First-principles data

When a cluster of 5 Sn atoms on Ru(0001) precovered with 0.25 ML of O at hcp sites in a (2×2) pattern (unreacted with the surface) is calculated with r²SCAN+rVV10 (remark: this method missed its lab check; the slab's magnetism may be an artefact), the energy of the heaped or upright form less the flat-lying form is 1.77 eV. When adsorbed Rh cluster of size n = 6 on an isolated MoS<sub>2</sub> monolayer with a 1/16 fraction of S vacancies in its top S plane (unreacted with the surface) is calculated with r²SCAN+rVV10 (remark: this method missed its lab check; rests on an intact structure that is metastable against reacting with the surface; the program warned about an electronic state), the energy of the heaped or upright form less the flat-lying form is -0.78 eV. When a 4-atom Cu cluster on bare distorted cubic TaN(100) (unreacted with the surface) is calculated with r²SCAN+rVV10 (remark: this method missed its lab check; the slab's magnetism may be an artefact; a soft, vacancy-free slab, unlike the real crystal), the energy of the heaped or upright form less the flat-lying form is 0.50 eV. When Cu_2 cluster supported on a WS<sub>2</sub> monolayer (unreacted with the surface) is calculated with HSE06+D3(BJ)//r²SCAN+rVV10 (remark: the same calculation in r2SCAN+rVV10 missed its lab check), the energy of the heaped or upright form less the flat-lying form is -0.10 eV. We ran RPBE on 2-atom Pt cluster on the Mo(110) surface (unreacted with the surface) (remark: the same calculation in r2SCAN+rVV10 missed its lab check) and found that its energy of the heaped or upright form less the flat-lying form is 3.08 eV. When Pd_5 cluster on graphene (unreacted with the surface) is calculated with rev-vdW-DF2 (remark: the same calculation in r2SCAN+rVV10 missed its lab check), the energy of the heaped or upright form less the flat-lying form is -1.20 eV. We ran r²SCAN+rVV10 on a supported Ru_3 cluster on bare NiAl(110) (unreacted with the surface) (remark: this method missed its lab check; its magnetic state differs between methods) and found that its energy of the heaped or upright form less the flat-lying form is 1.65 eV. We ran HSE06+D3(BJ)//r²SCAN+rVV10 on a 2-atom Mo cluster on α-cristobalite SiO2(101) with 4.9 single silanols per nm² (unreacted with the surface) (remark: the same calculation in r2SCAN+rVV10 missed its lab check; may include a change of the surface itself; rests on an intact structure that is metastable against reacting with the surface) and found that its energy of the heaped or upright form less the flat-lying form is -0.24 eV. When a 4-atom Ta cluster on bare monoclinic HfO2(-111) (unreacted with the surface) is calculated with r²SCAN+rVV10 (remark: this method missed its lab check), the energy of the heaped or upright form less the flat-lying form is 0.38 eV. When a 4-atom W cluster on bare β-Mo2N(001) (unreacted with the surface) is calculated with GGA-PBEsol (remark: the same calculation in r2SCAN+rVV10 missed its lab check; rests on an intact structure that is metastable against reacting with the surface), the energy of the heaped or upright form less the flat-lying form is 1.72 eV. We ran r²SCAN+rVV10 on a 4-atom Pt cluster on bare wurtzite ZnO(10-10) (unreacted with the surface) (remark: this method missed its lab check; rests on an intact structure that is metastable against reacting with the surface; the flat form isn't level) and found that its energy of the heaped or upright form less the flat-lying form is -0.14 eV. When 4-atom Co cluster on the Al(111) surface (unreacted with the surface) is calculated with RPBE (remark: the same calculation in r2SCAN+rVV10 missed its lab check; a larger cell may hold a lower, longer shape; rests on an intact structure that is metastable against reacting with the surface), the energy of the heaped or upright form less the flat-lying form is 0.47 eV. When a 5-atom Sb cluster on monolayer WSe2 (unreacted with the surface) is calculated with r²SCAN+rVV10 (remark: this method missed its lab check), the energy of the heaped or upright form less the flat-lying form is -0.93 eV. We ran r²SCAN+rVV10 on 5-atom Cu cluster on the Ag(111) surface (unreacted with the surface) (remark: this method missed its lab check) and found that its energy of the heaped or upright form less the flat-lying form is 0.30 eV. When 6-atom Ti cluster on the W(110) surface (unreacted with the surface) is calculated with r²SCAN+rVV10 (remark: this method missed its lab check), the energy of the heaped or upright form less the flat-lying form is 2.23 eV. We ran RPBE on 6-atom Ir cluster on the TiN(111) surface terminated with a monolayer of O substituting for the next N layer (unreacted with the surface) (remark: the same calculation in r2SCAN+rVV10 missed its lab check; an idealized termination) and found that its energy of the heaped or upright form less the flat-lying form is -2.51 eV. When 2-atom Au cluster on the Cu(111) surface (unreacted with the surface) is calculated with r²SCAN+rVV10 (remark: this method missed its lab check), the energy of the heaped or upright form less the flat-lying form is 1.69 eV. We ran GGA-PBEsol on a 2-atom Cu cluster on fluorinated α-Al2O3(0001), with 15.3 bridging F per nm² (unreacted with the surface) (remark: the same calculation in r2SCAN+rVV10 missed its lab check) and found that its energy of the heaped or upright form less the flat-lying form is -0.11 eV. We ran GGA-PBEsol on a supported Au_5 cluster on bare MgO(100) (unreacted with the surface) (remark: the same calculation in r2SCAN+rVV10 missed its lab check; the program warned about an electronic state; the flat form isn't level) and found that its energy of the heaped or upright form less the flat-lying form is -0.36 eV. When a 4-atom ruthenium cluster supported on monolayer HfS<sub>2</sub> in the 1T phase (unreacted with the surface) is calculated with HSE06+D3(BJ)//r²SCAN+rVV10 (remark: the same calculation in r2SCAN+rVV10 missed its lab check; rests on an intact structure that is metastable against reacting with the surface; the flat form isn't level), the energy of the heaped or upright form less the flat-lying form is 1.97 eV. When Ru_6 supported on single-layer h-BN (unreacted with the surface) is calculated with rev-vdW-DF2 (remark: the same calculation in r2SCAN+rVV10 missed its lab check), the energy of the heaped or upright form less the flat-lying form is -3.24 eV. We ran GGA-PBEsol on 6-atom Sn cluster on the Ti(0001) surface (unreacted with the surface) (remark: the same calculation in r2SCAN+rVV10 missed its lab check; the program warned about an electronic state; the slab's magnetism may be an artefact) and found that its energy of the heaped or upright form less the flat-lying form is 0.71 eV. When Ni_6 on β-Mo<sub>2</sub>N-structured tetragonal W<sub>2</sub>N(001), bare surface (unreacted with the surface) is calculated with r²SCAN+rVV10 (remark: this method missed its lab check; rests on an intact structure that is metastable against reacting with the surface; the slab's magnetism may be an artefact; the surface is metastable, as it has a lower form; the flat form isn't level), the energy of the heaped or upright form less the flat-lying form is 2.19 eV. We ran r²SCAN+rVV10 on a supported W_4 cluster on bare TiC(100) (unreacted with the surface) (remark: this method missed its lab check) and found that its energy of the heaped or upright form less the flat-lying form is 3.18 eV.